DFT results

We ran r2SCAN meta-GGA on rhombohedral InRhNi2Sc4 [R-3m, No. 166] and found that its unscreened plasma energy of the conduction electrons is 2.34 eV, its lowest of the three principal unscreened plasma energies is 2.28 eV, its lowest plasmon excitation energy is 13.18 eV, its total solar absorptance of an opaque surface is 43 %, its luminous transmittance of a 10 nm thick film is 37 % and its spectral width of the indefinite-permittivity range is 0.00 eV.